Na2TaNbO6 (No. 146) was studied in DFT (r2SCAN), where its electron effective mass m* equals 0.76 mₑ.
A neutral Zn-on-Ga antisite in Mg3ZnGa4 (P-1) (32-atom cell, from the pure elements) was studied in hybrid DFT (HSE06) (remark: doubtful: it includes the strain energy of another functional's geometry), where its defect formation enthalpy ΔH_f equals 0.01 eV.
The (11-20) surface of Rb2NaMnH6 (No. 164) (5.9 Å thick) was studied in HISS, where its net magnetization equals 0.20 μB/atom.
Neutral thallium on the tellurium site (site 2 of 2) in Tl2Cu2GeTe4 (No. 42) (36-site supercell, all Δμ = 0 relative to the elemental phases) was studied in r2SCAN+SOC (remark: doubtful: it includes the strain energy of another functional's geometry), where its defect formation enthalpy ΔH_f equals 1.21 eV.
Neutral calcium on the bismuth site in Ca4PtBiO (No. 107) (35-site supercell, all Δμ = 0 relative to the elemental phases) was studied in DFT (PBEsol), where its defect formation enthalpy ΔH_f equals 3.92 eV.
Iron replacing silicon in beta-carborundum (1 of 27 replaced) was studied in WC, where its theoretical HOMO-LUMO gap equals 0.101 eV.
Within r2SCAN+SOC, neutral niobium on the vanadium site in Nb2VAu2 (No. 139) (supercell of 25 atoms) is found to have a DOS near E_F (about ±0.4 eV) of 0.682 states/eV per atom.
The (010) surface of Y2PdAuAl4 (No. 38) (10.9 Å thick) was studied in DFT (PBEsol), where its specific surface energy equals 1.58 J/m².
TiNb2Ru3 (No. 123) was studied in rev-vdW-DF2 (remark: doubtful: it includes the strain energy of another functional's geometry), where its formation energy from the elements equals -0.37 eV per atom.
Within DFT (PBEsol), the (010) surface of CaAgGe2 (No. 11) (8.5 Å thick) is found to have a work function of 4.07 eV.
A neutral tin monovacancy (site 1 of 3) in Sn3Ge4C (No. 156) (supercell of 32 atoms) was studied in DFT (r2SCAN), where its DOS near E_F (about ±0.4 eV) equals 0.194 states/eV per atom.
CuInSSe (I212121) was studied in DFT (r2SCAN), where its unit cell dimension a equals 5.656 Å, its b-axis length equals 5.665 Å and its lattice parameter c equals 11.40 Å.
The (010) surface of Y6RuRh5 (No. 65) (7.2 Å thick) was studied in hybrid DFT (HSE06), where its DOS near E_F (about ±0.2 eV) equals 0.484 states/eV per atom.
Within hybrid DFT (HSE06), Tl6AsPO8 (No. 143) is found to have a density ρ of 6.721 g/cm^3, a mean nearest-neighbour (NN) spacing of 1.955 Å, a unit cell dimension a of 8.954 Å, a lattice parameter c of 5.196 Å, a mean P–neighbor distance (4 nearest neighbors) of 1.544 Å and a mean As–neighbor distance (4 nearest neighbors) of 1.701 Å.
Within PET-OMat-S (machine-learned potential), Mg6In2Ga (P-62m) is found to have a formation energy from the elements of -0.12 eV per atom.
Zr3Ti3NbN7 (No. 8) was studied in HISS, where its DOS near E_F (about ±0.4 eV) equals 0.306 states/eV per atom.